PBEsol on HSE06 geometries gives the (Va(Si) + P(Si)) complex in 4H-silicon carbide (space group P63mc) (4H polytype, charge 0, spin 3/2, on the hexagonal site of Si and the quasi-cubic site of Si, about Cs symmetry, nucleus: C with 1 P at 1.75 Å and 2 Si at 1.86 Å, 3.4 Å from the atom with the most spin) an isotropic HFCC for ¹³C of 35.4 MHz, a ¹³C anisotropic hyperfine parameter b (A∥ = a + 2b) of 11.8 MHz and an atomic spin population (Voronoi partitioning) of 0.405 electrons.